{"compound": "YAgSe2", "space_group": "P-421m", "system": "(001) surface, ending in 2 Se over Y, from the bulk band edges", "method": "HSE06", "electron affinity [eV]": 3.58}
{"compound": "AgIn2PSe2", "space_group": "I-4m2, no. 119", "system": "P_Se", "method": "HSE06", "transition level above valence band (0/-1) [eV]": 0.63, "transition level below conduction band (0/-1) [eV]": 0.22}